{"compound": "Ca2PdAl6", "space_group": "P-3m1", "method": "DFT-r2SCAN", "palladium 4d occupation number per atom": 9.4, "mean energy of the filled palladium 4d states measured from the Fermi level [eV]": -3.77, "aluminum 3p occupation number per atom": 2.4, "mean energy of the filled aluminum 3p states measured from the Fermi level [eV]": -3.10}